Calculated properties

crystal	space group	method	result
MnV4O12	P1	r2SCAN+U	largest magnetic moment from the spin density integrated over an atomic sphere 2.51 μ_B
Cl8Ga2Ge	C2/m	HSE06 hybrid DFT	theoretical minimum vertical gap between the valence and conduction bands 4.81 eV; theoretical energy gap including spin-orbit interaction 4.57 eV